First-principles data

polar orthorhombic (Pca21) ZrO<sub>2</sub>, in-plane cell vectors of the polar phase's (111) plane scaled by +3% biaxial strain, own orientation of lowest energy by r²SCAN+rVV10 → mean Bader charge on Zr atoms 2.69 e, mean Bader charge on O atoms -1.35 e